Computed values

crystal & functional & remark & ΔE$_{seg}$ (reference: same defect in bulk IrAl, negative = segregation favored) [eV] \\
\hline
vacancy-mediated diffusion of substitutional Mn paired with a vacancy on the Al sublattice along the Σ3 (111)[1$\bar{1}$0] symmetric tilt boundary of CsCl-type IrAl & RPBE & not checked against measurements & 1.65 \\